Simulation summary

Within BEEF-vdW on rescaled rev-vdW-DF2 geometries, a single Sb-for-Si substitution in the terminating Co/Si plane of CoSi(100) (remark: the same calculation in rev-vdW-DF2 missed its lab check on pure metals; the clean slab may be magnetic) is found to have a substitution energy (Sb taken from gaseous SbH3 minus 3/2 H2, Si returned to solid Si) of -1.45 eV. Al-terminated Al3Ti(110) with one Al atom in the surface plane replaced by P was studied in RPBE on rescaled rev-vdW-DF2 geometries (remark: the same calculation in rev-vdW-DF2 missed its lab check on pure metals), where its substitution energy (P taken from gaseous PH3 minus 3/2 H2, Al returned to solid Al) equals -0.76 eV and its segregation energy (from the like site 5.4 Å deep, negative if this site is favored) equals -0.70 eV. As-substituted NbSi2(10-12) (Si-terminated, one Si → As, site depth 1.9 Å) was studied in r²SCAN+rVV10 on rescaled rev-vdW-DF2 geometries (remark: the same calculation in rev-vdW-DF2 missed its lab check on pure metals), where its substitution energy (As taken from gaseous AsH3 minus 3/2 H2, Si returned to solid Si) equals -0.49 eV and its segregation energy (from the like site 4.1 Å deep, negative if this site is favored) equals -0.09 eV. Within RPBE on rescaled rev-vdW-DF2 geometries, As in place of one Rh atom 0.8 Å below the Si-terminated MnP-type RhSi(011) surface (axes b < a < c, As relaxes off the site) (remark: the same calculation in rev-vdW-DF2 missed its lab check on pure metals; metastable, as the impurity lies lower away from the site) is found to have a substitution energy (As taken from gaseous AsH3 minus 3/2 H2, Rh returned to solid Rh) of 1.50 eV. Within r²SCAN+rVV10 on rescaled rev-vdW-DF2 geometries, substitutional Mn at a lattice site 0.7 Å below the stepped Mo(321) surface (remark: the same calculation in rev-vdW-DF2 missed its lab check on pure metals) is found to have a substitution energy (Mn taken from a free Mn atom, Mo returned to solid Mo) of -3.55 eV. Sn in place of one Si atom 4.2 Å below the Ru/Si-terminated CsCl-type RuSi(110) surface was studied in r²SCAN+rVV10 on rescaled rev-vdW-DF2 geometries (remark: the same calculation in rev-vdW-DF2 missed its lab check on pure metals), where its substitution energy (Sn taken from solid α-Sn, Si returned to solid Si) equals 2.31 eV. substitutional Zn at the Pt site 4.0 Å below the Si-terminated PtSi(011) surface (cell edges b₀ < a₀ < c₀) was studied in r²SCAN+rVV10 on rescaled rev-vdW-DF2 geometries (remark: the same calculation in rev-vdW-DF2 missed its lab check on pure metals), where its substitution energy (Zn taken from solid Zn, Pt returned to solid Pt) equals 2.22 eV. Within r²SCAN+rVV10 on rescaled rev-vdW-DF2 geometries, a single molybdenum solute atom on a substitutional site 4.5 Å below the (111) surface of palladium (remark: the same calculation in rev-vdW-DF2 missed its lab check on pure metals) is found to have a substitution energy (Mo taken from solid Mo, Pd returned to solid Pd) of -1.23 eV.